Calculated properties

Task: estimate the SCAN result for Sb substituting for Sn in SnSi7 [I-42m] (1 in 4) (remark: doubtful: it includes the strain energy of another functional's geometry).
Answer: substitution energy E_sub 0.56 eV

Task: estimate the HSE result for Sn substituting for Ca in CaGeO3 perovskite [Pnma] (1 in 8).
Answer: substitution energy E_sub 5.85 eV

Q: What does MACE-MPA-0 (machine-learned potential) give for Al-site Si (Si_Al) (site 3 of 6) in GaAl3N3P [Cm, no. 8] (1 in 12)?
A: The substitution energy E_sub is 1.29 eV.

Q: What does vdW-DF3-opt2 give for Zr-site Y (Y_Zr) in Ba3Zr2TaO9 [P-3m1, no. 164] (1 in 4) (remark: doubtful: it includes the strain energy of another functional's geometry)?
A: The substitution energy E_sub is -0.63 eV.

Task: estimate the r²SCAN result for Nb-site Ge (Ge_Nb) in Cu3Nb2O8 [P-1, no. 2] (1 in 4) (remark: not the ground state).
Answer: substitution energy E_sub 5.50 eV

Task: estimate the r²SCAN result for Na-site Mg (Mg_Na) (site 3 of 3) in Na5NpO6 [C2/m, no. 12] (1 in 15) (remark: doubtful: the cell isn't fully relaxed).
Answer: substitution energy E_sub -2.49 eV

Task: estimate the optPBE-vdW result for Ba-site Rb (Rb_Ba) in BaPt3Cu2 [P6/mmm, no. 191] (1 in 6) (remark: doubtful: it includes the strain energy of another functional's geometry).
Answer: substitution energy E_sub 2.55 eV

Task: estimate the GGA-PBEsol result for C substituting for O (next to 4 Y) in Y2Mo2O7 [I41/amd] (1 in 28) (remark: doubtful).
Answer: substitution energy E_sub 7.99 eV

Q: What does GGA-PBEsol give for P substituting for Se (site 3 of 3) in Sb2Se3 [P21/m] (1 in 24) (remark: doubtful: it relaxed to a cell whose proportions differ from the given one's by over 8%)?
A: The substitution energy E_sub is 1.10 eV.

Q: What does GGA-PBEsol give for As substituting for Al in Co2AlSi2 [P-3m1] (1 in 6)?
A: The substitution energy E_sub is 1.22 eV.

Q: What does GGA-PBEsol give for W-site Na (Na_W) in WRh3 [P6_3/mmc, no. 194] (1 in 6)?
A: The substitution energy E_sub is 2.29 eV.

Task: estimate the r²SCAN+D3(BJ)+SOC result for Hf-site Ti (Ti_Hf) in HfRhCuZn [F-43m, no. 216] (1 in 8) (remark: doubtful: it includes the strain energy of another functional's geometry).
Answer: substitution energy E_sub 0.07 eV

Task: estimate the SCAN+rVV10 result for Cr-site Al (Al_Cr) in BaCrS2 [P4/nmm, no. 129] (1 in 8) (remark: doubtful: it includes the strain energy of another functional's geometry).
Answer: substitution energy E_sub -0.31 eV

Task: estimate the DFT-LDA result for Te substituting for Se (site 1 of 3) in a sheet of Hf2SSe3 (1 in 18) (remark: doubtful: it includes the strain energy of another functional's geometry).
Answer: substitution energy E_sub 0.85 eV

Task: estimate the r²SCAN+D3(BJ) result for P-site Se (Se_P) in ZnSnPSb [I2_12_12_1, no. 24] (1 in 8).
Answer: substitution energy E_sub 0.00 eV

Q: What does GGA-PBEsol give for Sr-site Ti (Ti_Sr) in B1 strontia (1 in 16)?
A: The substitution energy E_sub is 2.52 eV.

Task: estimate the SCAN+rVV10 result for Ge-site Si (Si_Ge) in ordered InSn0.5Ge0.5Te2 [P2/m, no. 10] (1 in 4) (remark: doubtful: it includes the strain energy of another functional's geometry).
Answer: substitution energy E_sub 0.83 eV

Q: What does optB88-vdW give for Ca-site Hf (Hf_Ca) in CaWO4 (calcium tungsten oxide) [C2/c, no. 15] (1 in 4) (remark: doubtful: it includes the strain energy of another functional's geometry)?
A: The substitution energy E_sub is 1.68 eV.

Q: What does DFT-LDA give for Te-site As (As_Te) in Fr2ZnTe2 [C2/c, no. 15] (1 in 12) (remark: doubtful: it includes the strain energy of another functional's geometry)?
A: The substitution energy E_sub is 1.95 eV.

Q: What does PET-OMat-S (machine-learned potential) give for K-site Cs (Cs_K) in KBrF6 (potassium hexafluorobromate) [R-3m, no. 166] (1 in 8)?
A: The substitution energy E_sub is -0.16 eV.

Q: What does HSE give for Mg-site Sn (Sn_Mg) (site 2 of 3) in BaCa2Mg9 [C2/m, no. 12] (1 in 27) (remark: doubtful: it includes the strain energy of another functional's geometry)?
A: The substitution energy E_sub is -0.81 eV.

Q: What does r²SCAN+rVV10 give for Cl-site Te (Te_Cl) (site 2 of 3) in TiN3Cl3 [P-1, no. 2] (1 in 12)?
A: The substitution energy E_sub is 3.09 eV.

Q: What does r²SCAN give for Zr-site Pb (Pb_Zr) in CdI2-type zirconium ditelluride (1 in 9) (remark: doubtful: it includes the strain energy of another functional's geometry)?
A: The substitution energy E_sub is 3.33 eV.

Q: What does GGA-PBEsol give for La-site Sr (Sr_La) (site 3 of 4) in LaP2 (lanthanum diphosphide) [Cc, no. 9] (1 in 8)?
A: The substitution energy E_sub is 1.65 eV.